First-principles data

CoC₄N₂H₄Cl₂ (Cmmm), free-standing 2D crystal, N = 3 layers / r2SCAN+rVV10 (remark: doubtful: the cells may be in different spin or electronic states, so their differences needn't come from the stated change) / cleaving energy 0.24 J m⁻²
MgGaAlO₄ (C2/m), neutral Va_Ga, 42 atoms per supercell / HISS / calculated largest energy gap near the Fermi level 4.053 eV / calculated ε(lowest unoccupied) − ε(highest occupied) 0.692 eV / net magnetic moment of the simulation cell (spin only) 3 μB / highest spin moment of any atom 0.786 μB
Mg5Pd4In4 (I4/m) / SevenNet-0 (machine-learned potential) / G_H 8.99 GPa / polycrystalline Young's modulus (Hill) 25.50 GPa / second-order elastic constant C11 70.04 GPa / second-order elastic constant C12 52.81 GPa / second-order elastic constant C13 53.13 GPa / second-order elastic constant C33 49.62 GPa
chalcopyrite copper thiogallate, Au_Ga, 1/8 substitution / GGA-PBEsol (remark: doubtful) / net magnetic moment of the simulation cell (spin only) 0.478 μB / highest spin moment of any atom 0.038 μB
Y4Rh3Pd (P4/mmm), Ni substituting for Rh (site 3 of 3), 1 in 12 / GGA-PBEsol / density of states within about 0.4 eV of the Fermi energy 0.530 states/eV per atom
Sr₂SnI₆ (C2/m), free-standing 2D crystal, 1-layer / r2SCAN+rVV10 / calculated energy band gap 2.80 eV
titanium trisulphide (P2₁/m), Rh_S (site 2 of 3), 1/24 substitution / mBEEF / net magnetic moment of the simulation cell (spin only) 1 μB / highest spin moment of any atom 0.746 μB
MgNi₃F₈ (R-3m) / r2SCAN+rVV10 / net magnetization 0.50 μ_B/atom
Fe₆Co₂N (I4/mmm) / GGA-PBEsol / transverse acoustic velocity v_T in polycrystalline form 3.354 km/s / Debye temperature (elastic) 510.2 K
ScGeSb₃Te₇ (P3m1), Cl_Te (site 6 of 7), 1/28 substitution / LDA / calculated largest energy gap near the Fermi level 0.201 eV / calculated ε(lowest unoccupied) − ε(highest occupied) 0.000 eV
Cu₂ZnSiO₄ (C2/m), S_O (4-fold site), 1/16 substitution / SOGGA11 / calculated largest energy gap near the Fermi level 1.063 eV / calculated ε(lowest unoccupied) − ε(highest occupied) 1.063 eV
Ca₂Au₃InAl₄ (P-4m2) / GGA-PBEsol / density of states within about 0.4 eV of the Fermi energy 0.423 states/eV per atom
Hf₄ZrC₅ (I4/mmm), neutral Va_Hf (site 2 of 2), 50 atoms per supercell / r²SCAN / average outward displacement of the defect's nearest neighbors 0.115 Å / maximum displacement of a host atom from its unrelaxed position 0.120 Å
MoInO₄ (P2₁/c), (001) slab, 7.3 Å thick / HSE / calculated minimum direct band gap 2.353 eV / highest spin moment of any atom 0.000 μB
half-Heusler ZrNiGe (F-43m), Sb substituting for Ge, 1 in 8 / r²SCAN / ΔE_sub 0.39 eV
KAgF₆ (R-3m), Hg_Ag, 1/4 substitution / PBEsol+D3(BJ) (remark: doubtful: it includes the strain energy of another functional's geometry) / ΔE_sub 0.87 eV
SrMg₄ (I4/m), (110) slab, 15.2 Å thick / r2SCAN+SOC / calculated energy band gap 0.00 eV
YNbSi (P4/nmm), (001) slab, 15.4 Å thick / GGA-PBEsol / density of states within about 0.2 eV of the Fermi energy 0.832 states/eV per atom
Hf₆TiC₇ (R-3m) / r2SCAN-L / density of states within about 0.4 eV of the Fermi energy 0.138 states/eV per atom
Sc₃AlAs₄S₁₆ (I-4) / MVS / electron effective mass 0.83 m₀
MgHgS₂ (R-3m) / PET-OMat-S+D3(BJ) (machine-learned potential) / lowest zone-centre optic mode frequency (negative when imaginary) 73.38 1/cm
Pd4Bi3 (I4/mmm) / r²SCAN / lowest zone-centre optic mode frequency (negative when imaginary) 26.65 1/cm
Ni₄AuS₈ (F-43m) / HSE / density of states within about 0.4 eV of the Fermi energy 0.391 states/eV per atom
Y₃GaSi₃ (Imm2), (100) slab, 9.7 Å thick / HSE / density of states within about 0.2 eV of the Fermi energy 0.498 states/eV per atom